Computed values

According to GGA-PBEsol, Na2TiF6 (disodium hexafluorotitanate) in P-31m has a lowest zone-centre optic mode frequency (negative when imaginary) of 47.72 1/cm, a ⟨ε_∞⟩ of 2.240, a long-wavelength index of refraction (isotropic average) of 1.497 and a birefringence Δn (n_e − n_o) of 0.014. Experiment gives Na2TiF6 (hexagonal, P321) a refractive index of 1.412 (at 589 nm, along c).
According to HSE06+D3(BJ), Nb2CSe2 in R-3m has a lowest zone-centre optic mode frequency (negative when imaginary) of 118.7 1/cm.
According to PET-OMat-S (machine-learned potential), Ag2CdI4 in I-42m has a lowest zone-centre optic mode frequency (negative when imaginary) of 28.51 1/cm.
According to HISS, Ga2Al3P5 in I-4m2 (at 3 GPa) has a lowest zone-centre optic mode frequency (negative when imaginary) of 97.51 1/cm.